Cs₂ZrF₆ (space group P-3m1) by PBE → E_form -3.44 eV per atom